GGA-PBE gives the (010) face of CoGeNiSi (space group Pmc21) (5.7 Å film) an E_vac − EF of 4.44 eV. SCAN gives a sheet of MoO6W (space group Amm2) (1 layer) (remark: doubtful) an EA of 8.04 eV. PET-MAD-S 1.6 (machine-learned potential) predicts that the (11-20) face of Ca2NCl (calcium nitride chloride) (space group R-3m) (7.2 Å film) has a surface energy of 1.01 J m⁻². MEAM (force field) predicts that the (111) face of L12 AlFe3 (space group Pm-3m) (6.2 Å film) has a surface energy of 1.87 J m⁻². PBE+D3(BJ) predicts that a Cd-for-In substitution (next to 2 As and 2 Sb) in AlAs5Ga3In2Sb (space group Cm) (1 in 6) (remark: doubtful: it includes the strain energy of another functional's geometry) has a substitution energy E_sub of 0.20 eV. AM05 predicts that GeN4O2Ti3 (space group P1) has a conduction-band effective mass of 2.25 m₀. MACE-MPA-0 (machine-learned potential) predicts that the neutral P vacancy (next to 1 Al and 3 Ga) in AlGaP2 (space group P3m1) (32-atom cell, from the pure elements) has an energy of formation of 2.96 eV. vdW-DF-cx gives the neutral Ge vacancy (site 1 of 4) in CGe4Si4Sn (space group Cm) (30-atom cell, from the pure elements) (remark: doubtful: it includes the strain energy of another functional's geometry) an energy of formation of 0.73 eV. GGA-PBE gives neutral La on the Y site in LaYO3 (lanthanum yttrium oxide) (space group P3m1) (30-atom cell) a calculated largest gap near EF of 4.082 eV and a calculated energy separation between the highest filled and lowest empty states of 4.082 eV. vdW-DF2 predicts that a neutral P vacancy in marcasite-type RuP2 (space group Pnnm) (24-atom cell, Ru-rich) (remark: doubtful: it includes the strain energy of another functional's geometry) has an energy of formation of 2.02 eV. GGA-PBE predicts that neutral Si on the Ti site in HfSi4Ti (space group Amm2) (30-atom cell, from the pure elements) (remark: doubtful: it includes the strain energy of another functional's geometry) has an energy of formation of 4.24 eV. HSE06@PBE gives Ge3Si4 (space group Cm) a calculated largest gap near EF of 0.894 eV and a calculated energy separation between the highest filled and lowest empty states of 0.894 eV. HSE06+D3(BJ) gives the (010) face of H-lanthanum borate (7.7 Å film) an IP of 7.32 eV. GGA-PBE predicts that the (010) face of Ge2Sc2Se2Te3 (space group Cm) (11.4 Å film) (remark: doubtful: it includes the strain energy of another functional's geometry) has a surface energy of 0.13 J m⁻². PBE0@PBE gives HfGeO4 (hafnium germanate) (space group Cmmm) a calculated VBM–CBM gap of 4.30 eV. r²SCAN gives the (110) face of cubic boron arsenide (20.4 Å film) an EA of 4.72 eV.